According to DFT (r2SCAN), a Ga atom (bonded to 4 O; 3.19 Å from the defect) at an O vacancy (charge +2; the missing O was bonded to 2 In, 1 Ga and 1 Zn; nearest metals Ga at 2.1 Å, In at 2.2 Å, In at 2.7 Å, Zn at 2.9 Å and Ga at 3.1 Å) in InGaZnO4 in a low-density amorphous state at 4.75 g/cm³ (remark: not checked against measurements; a learned potential made the glass; includes a lasting rearrangement of the glass; without the cell's charged background, about 0.2 eV higher per unit of positive charge; with the core hole its sign may differ) has an initial-state Ga 1s core-level shift (CLS) from the mean Ga binding energy in the defect-free film of 0.40 eV and an initial-state Ga 1s core-level shift (CLS) from the same atom's binding energy in the pristine structure of 0.38 eV.

At the DFT (r2SCAN) level, a Ga atom (bonded to 4 O; 3.16 Å from the defect) at an O vacancy holding one H (charge -1; as H on metal; the missing O was bonded to 3 Ga; nearest metals Ga at 1.7 Å, Ga at 1.9 Å, Ga at 2.3 Å, Ga at 3.4 Å and Ga at 3.6 Å) in am-Ga2O3 (remark: not checked against measurements; a learned potential made the glass; metals trap two of the electrons, and in HSE06 such forms are almost never as stable as charge +1; without the cell's charged background, about 0.2 eV higher per unit of positive charge; with the core hole its sign may differ) shows an initial-state Ga 1s core-level shift (CLS) from the mean Ga binding energy in the defect-free film of -0.06 eV and an initial-state Ga 1s core-level shift (CLS) from the same atom's binding energy in the pristine structure of 0.04 eV.

At the DFT (r2SCAN) level, a Ga atom (bonded to 5 O; 2.38 Å from the defect) at interstitial H (charge +1; as a hydroxyl; nearest metals Zn at 2.4 Å, Ga at 2.4 Å, Ga at 2.5 Å, Ga at 2.5 Å and Zn at 2.6 Å) in amorphous In-Ga-Zn oxide (In:Ga:Zn = 1:3:6) (remark: not checked against measurements; a learned potential made the glass; includes a lasting rearrangement of the glass; without the cell's charged background, about 0.2 eV higher per unit of positive charge; with the core hole its sign may differ) shows an initial-state Ga 1s core-level shift (CLS) from the mean Ga binding energy in the defect-free film of 0.25 eV and an initial-state Ga 1s core-level shift (CLS) from the same atom's binding energy in the pristine structure of 0.18 eV.

According to DFT (r2SCAN), a Ga atom (bonded to 4 O and 1 H; to 4 O without the defect; 2.18 Å from the defect) at interstitial H (charge -1; as H on metal; nearest metals Ga at 1.6 Å, Ga at 2.2 Å, Ga at 3.0 Å, Zn at 3.1 Å and Zn at 3.3 Å) in amorphous Ga-Zn oxide (Ga:Zn = 1:1) (remark: not checked against measurements; a learned potential made the glass; usually not the lowest form at this charge; without the cell's charged background, about 0.2 eV higher per unit of positive charge; with the core hole its sign may differ) has an initial-state Ga 1s core-level shift (CLS) from the mean Ga binding energy in the defect-free film of -0.06 eV and an initial-state Ga 1s core-level shift (CLS) from the same atom's binding energy in the pristine structure of 0.01 eV.

According to DFT (r2SCAN), a Ga atom (bonded to 4 O; 2.67 Å from the defect) at an O vacancy holding two H (charge +2; as one H on metal and a hydroxyl; the missing O was bonded to 2 In and 1 Ga; nearest metals Ga at 1.9 Å, In at 2.1 Å, In at 2.2 Å, Ga at 3.2 Å and Ga at 3.2 Å) in amorphous In-Ga-Zn oxide (In:Ga:Zn = 1:3:2) (remark: not checked against measurements; a learned potential made the glass; without the cell's charged background, about 0.2 eV higher per unit of positive charge; with the core hole its sign may differ) has an initial-state Ga 1s core-level shift (CLS) from the mean Ga binding energy in the defect-free film of 0.21 eV and an initial-state Ga 1s core-level shift (CLS) from the same atom's binding energy in the pristine structure of 0.20 eV.

According to DFT (r2SCAN), a Ga atom (bonded to 5 O; to 4 O without the defect; 3.09 Å from the defect) at interstitial H (charge +1; as a hydroxyl; nearest metals Ga at 2.3 Å, Ga at 2.4 Å, Ga at 2.5 Å, Ga at 2.5 Å and Ga at 3.1 Å) in amorphous Ga-Zn oxide (Ga:Zn = 5:1) (remark: not checked against measurements; a learned potential made the glass; without the cell's charged background, about 0.2 eV higher per unit of positive charge; with the core hole its sign may differ) has an initial-state Ga 1s core-level shift (CLS) from the mean Ga binding energy in the defect-free film of 0.13 eV and an initial-state Ga 1s core-level shift (CLS) from the same atom's binding energy in the pristine structure of -0.06 eV.

According to DFT (r2SCAN), a Ga atom (bonded to 4 O; 3.98 Å from the defect) at an O vacancy (charge 0; the missing O was bonded to 1 Ga and 2 Zn; nearest metals Ga at 1.5 Å, Zn at 1.6 Å, Zn at 2.0 Å, Ga at 3.1 Å and Zn at 3.6 Å) in amorphous Ga-Zn oxide (Ga:Zn = 1:2) (remark: not checked against measurements; a learned potential made the glass; with the core hole its sign may differ) has an initial-state Ga 1s core-level shift (CLS) from the mean Ga binding energy in the defect-free film of -0.05 eV and an initial-state Ga 1s core-level shift (CLS) from the same atom's binding energy in the pristine structure of 0.11 eV.

According to DFT (r2SCAN), a Ga atom (bonded to 4 O; 4.00 Å from the defect) at an O vacancy holding two H (charge 0; as two H on metals; the missing O was bonded to 4 Ga; nearest metals Ga at 1.6 Å, Ga at 2.1 Å, Ga at 2.3 Å, Ga at 2.3 Å and Ga at 3.2 Å) in amorphous In-Ga oxide (In:Ga = 1:2) (remark: not checked against measurements; a learned potential made the glass; with the core hole its sign may differ) has an initial-state Ga 1s core-level shift (CLS) from the mean Ga binding energy in the defect-free film of 0.17 eV and an initial-state Ga 1s core-level shift (CLS) from the same atom's binding energy in the pristine structure of 0.18 eV.

At the DFT (r2SCAN) level, a Ga atom (bonded to 4 O; 2.87 Å from the defect) at an O vacancy (charge +2; the missing O was bonded to 2 In and 1 Ga; nearest metals In at 2.2 Å, Ga at 2.9 Å, Zn at 3.2 Å, In at 3.4 Å and Ga at 3.8 Å) in amorphous In-Ga-Zn oxide (In:Ga:Zn = 2:1:1) (remark: not checked against measurements; a learned potential made the glass; without the cell's charged background, about 0.2 eV higher per unit of positive charge; with the core hole its sign may differ) shows an initial-state Ga 1s core-level shift (CLS) from the mean Ga binding energy in the defect-free film of -0.11 eV and an initial-state Ga 1s core-level shift (CLS) from the same atom's binding energy in the pristine structure of 0.05 eV.

According to DFT (r2SCAN), a Ga atom (bonded to 4 O; 3.94 Å from the defect) at an O vacancy holding one H (charge +1; as H on metal; the missing O was bonded to 1 In and 2 Zn; nearest metals Zn at 1.8 Å, Zn at 1.9 Å, In at 2.8 Å, Zn at 2.8 Å and Zn at 3.3 Å) in non-crystalline In–Ga–Zn oxide with [In]:[Ga]:[Zn] = 1:1:2 (remark: not checked against measurements; a learned potential made the glass; without the cell's charged background, about 0.2 eV higher per unit of positive charge; with the core hole its sign may differ) has an initial-state Ga 1s core-level shift (CLS) from the mean Ga binding energy in the defect-free film of -0.09 eV and an initial-state Ga 1s core-level shift (CLS) from the same atom's binding energy in the pristine structure of -0.02 eV.

At the DFT (r2SCAN) level, a Ga atom (bonded to 5 O; 2.79 Å from the defect) at interstitial H (charge -1; as H on metal; nearest metals In at 1.8 Å, In at 1.9 Å, Ga at 2.8 Å, Ga at 3.2 Å and In at 3.5 Å) in a-InGaO (In:Ga = 3:1) (remark: not checked against measurements; a learned potential made the glass; usually not the lowest form at this charge; without the cell's charged background, about 0.2 eV higher per unit of positive charge; with the core hole its sign may differ) shows an initial-state Ga 1s core-level shift (CLS) from the mean Ga binding energy in the defect-free film of 0.17 eV and an initial-state Ga 1s core-level shift (CLS) from the same atom's binding energy in the pristine structure of -0.04 eV.

At the DFT (r2SCAN) level, a Ga atom (with a share of the trapped electrons; neighbours O at 1.84, 1.86 and 1.89 Å; nearest metal In at 2.67 Å; 4.7 Å from the defect) at interstitial H (charge -1; as a hydroxyl; nearest metals Ga at 2.4 Å, In at 2.5 Å, Ga at 3.0 Å, In at 3.3 Å and Ga at 3.3 Å) in non-crystalline In–Ga–Zn oxide with [In]:[Ga]:[Zn] = 1:2:1 (remark: not checked against measurements; a learned potential made the glass; metals trap two of the electrons, and in HSE06 such forms are almost never as stable as charge +1; includes a lasting rearrangement of the glass; without the cell's charged background, about 0.2 eV higher per unit of positive charge; with the core hole its sign may differ) shows an initial-state Ga 1s core-level shift (CLS) from the mean Ga binding energy in the defect-free film of 0.27 eV and an initial-state Ga 1s core-level shift (CLS) from the same atom's binding energy in the pristine structure of 0.33 eV.